Within HISS, an O vacancy near the interface of amorphous SiO2 on amorphous InGaZnO4 (model 2) (0.5 Å into the amorphous InGaZnO4 from interface 2) (remark: one site in one model; a metastable level in HSE06; the same calculation in HSE06 missed its lab check) is found to have a transition level above valence band of amorphous InGaZnO4 (+1/0) of 2.29 eV.

Within LAK on r²SCAN geometries, an O atom (bonded to 1 In and 2 Ga at 1.84 to 2.16 Å) in amorphous In-Ga mixed oxide with a molar In-to-Ga ratio of 3:1 (defect-free, quenched sample 2) (remark: such values missed their lab check; a learned potential made the glass) is found to have a quadrupole coupling C_Q of ¹⁷O of 5.05 MHz.

the aqueous conversion of [CrCl2(H2O)3] (square pyramidal, quintet) to [CrCl2(H2O)4] (octahedral, quintet) (balanced by liquid water) was studied in PBE0-D3(BJ)/SMD//B3LYP-D4 with no outer waters (remark: not checked against measurements), where its standard Gibbs energy change at 25 °C equals 13.2 kJ/mol.

Within HSE, monoclinic P21/c ZrO2 with 3.12% cation-site Zn doping and 1.56% of O sites vacant for charge compensation (stress-free, one quasi-random Zr31ZnO63 cell) (remark: not checked against measurements) is found to have a mean optical permittivity of 4.47.

Within r²SCAN, a vacancy on the O sublattice paired with Mg on the Ti site in anatase TiO2 (space group I41/amd, no. 141) (in its lowest form at each charge) (remark: not checked against measurements) is found to have a relaxation volume (charge 0) of 4.4 Å³, a slope of the formation energy with tensile biaxial strain in the (001) plane (charge 0) of -43 meV/%, a slope of the formation energy with tensile strain under uniaxial stress along [100] (charge 0, minimum over orientations) of -53 meV/% and a slope of the formation energy with tensile strain under uniaxial stress along [100] (charge 0, maximum over orientations) of 18 meV/%.

Within LAK ΔSCF on r²SCAN geometries, a Ga atom (with a share of the trapped electrons; neighbours O at 1.90, 1.91 and 1.95 Å; nearest metal Zn at 2.36 Å; 3.81 Å from the defect) at an O vacancy holding one H (charge -1; as H on metal; the missing O was bonded to 2 In, 1 Ga and 1 Zn; nearest metals Ga at 1.8 Å, In at 1.9 Å, Zn at 2.6 Å, In at 3.0 Å and Ga at 3.6 Å) in non-crystalline In–Ga–Zn oxide with [In]:[Ga]:[Zn] = 1:3:2 (remark: not checked against measurements; a learned potential made the glass; it may ionize in a larger cell; metals trap two of the electrons, and in HSE06 such forms are almost never as stable as charge +1; without the cell's charged background, about 0.2 eV higher per unit of positive charge) is found to have a core-level Ga 2p binding-energy shift (relative to its element's mean in the defect-free film) of -1.36 eV.

Within RPBE//r²SCAN+rVV10, the reaction C6H18NSi2* + H2O → SiMe3(NHSiMe3) + OH* at a full inhibitor layer of hexamethyldisilazane (bound by SiMe3(NHSiMe3) → Si2C6H18N* + ½ H2; 2.0 per nm²) on bare W(110) surface (1.48 nm² cell) (remark: r2SCAN+rVV10 missed its lab check on layers' densities and losses; a higher saddle may lie on the way; includes a rearrangement of the surface; some of the layer's molecules broke further as it was packed) is found to have an activation barrier (from the adsorbed state) of 0.14 eV.

an isolated Kr⁰–Re⁰ atom pair (lowest electronic state found) was studied in scalar-relativistic r²SCAN, where its highest occupied orbital energy (0.35 Å apart) equals -3.45 eV, its highest occupied orbital energy (0.4 Å apart) equals -3.97 eV, its highest occupied orbital energy (0.45 Å apart) equals -4.85 eV, its highest occupied orbital energy (0.5 Å apart) equals -4.79 eV, its highest occupied orbital energy (0.6 Å apart) equals -4.66 eV and its highest occupied orbital energy (0.7 Å apart) equals -4.65 eV.